r2SCAN+U+rVV10 gives CrF4 [C2/c] a calculated density of 3.64 g/cm³. Experiment gives CrF4 (amorphous) a density of 2.89 g/cm³.

DFT-r2SCAN gives Al2S3 [R-3c] a cell volume per atom of 17.2 Å³ per atom.